SrCu3Mn4O12 (Im-3): theory against experiment

Lattice constant a. Calculations give 7.448 Å with PBE+U. Measurements give 7.336 Å (CaCu3Mn4O12 type).